DFT results

Formula	Case	Method	Remark	Result
substitutional carbon (C_O) with additional hydrogen near the a-HfO₂/a-InGaZn₄O₇ heterointerface	3.7 Å into the amorphous InGaZn4O7 from interface 1	TASK	one site in one model; one charge is only metastable; the passivant doesn't stay bonded at the defect; includes a wider rearrangement of the stack; an unsure charge correction; the same calculation in HSE06 missed its lab check	+7/+5 trap level above the valence band edge of amorphous InGaZn₄O₇ -1.11 eV; +5/+4 trap level above the valence band edge of amorphous InGaZn₄O₇ 4.32 eV
interstitial oxygen near the interface between amorphous Al₂O₃ and the underlying amorphous InGaZn₄O₇	4.3 Å into the amorphous InGaZn4O7 from interface 1, bonded to 1 Ga + 1 In + 2 Zn at charge 0, bonded to 2 Al + 1 In + 1 Zn at charge -2	r²SCAN	one site in one model; the glass itself may hold the carrier; includes a wider rearrangement of the stack; the defect moves or rebonds away from this site; not converged with the cell's size; its depth differs with its charge; the same calculation in HSE06 missed its lab check	0/-2 trap level above the valence band edge of amorphous InGaZn₄O₇ 0.67 eV